First-principles data

Formula  Symmetry  Case  Functional  Result
tetragonal CsMn2AsPo  I4mm  transition: Néel  r²SCAN+rVV10 fit to orders  Weiss constant from a fit to ordered spin states -1918 K; magnon bandwidth from energy mapping 126 meV; magnon speed from a fit to the energies of magnetic configurations 35.9 km s⁻¹
rhombohedral Lu2Fe3Co  R-3m  -  r2SCAN  maximum magnetic moment on an individual atom 2.61 Bohr magnetons; magnetisation μ_0M 0.88 T; absolute DOS spin polarization at E_F 9 %; energy advantage of parallel spin alignment over the best alternative arrangement 163 meV per magnetic atom
monoclinic KV4O8  C2/m  -  r²SCAN+U  maximum magnetic moment on an individual atom 1.38 Bohr magnetons
trigonal Nb3C2N  P-3m1  -  r2SCAN  crystal density 7.90 g/cm3; E_hull (compound itself excluded from the hull) 69 meV atom⁻¹; cohesive energy 7.36 eV/atom; electronic DOS g(E_F) 0.38 per eV per atom
orthorhombic OsO2F  C222_1  -  r2SCAN  ΔH_f -1.3 eV/atom
wurtzite mercury(II) telluride  -  -  r2SCAN  magnetic moment per atom 0.0 μB/atom
orthorhombic KCdSb  Pnma  -  PBE  crystal density 4.81 g/cm3; E_hull (compound itself excluded from the hull) -102 meV atom⁻¹; cohesive energy 1.85 eV/atom; electronic DOS g(E_F) 0.00 per eV per atom
hexagonal TiNbAlB6  P-6m2  spin polarisation off  r2SCAN  cell volume per atom 9 Å³ per atom
orthorhombic Co5Pt13Sn2  Cmmm  -  PBE  crystal density 16.81 g/cm3; E_hull (compound itself excluded from the hull) 59 meV atom⁻¹; cohesive energy 5.31 eV/atom; electronic DOS g(E_F) 1.01 per eV per atom
tetragonal MgFe3As2  P4mm  -  r2SCAN  ΔH_f -0.2 eV/atom
rhombohedral NiCr2GeO6  R3  -  r2SCAN  maximum magnetic moment on an individual atom 2.47 Bohr magnetons; magnetisation μ_0M 0.48 T; energy advantage of parallel spin alignment over the best alternative arrangement -32 meV per magnetic atom
Au3O2(CO3)  P-1  -  HSE06  calculated E_g^dir 1.67 eV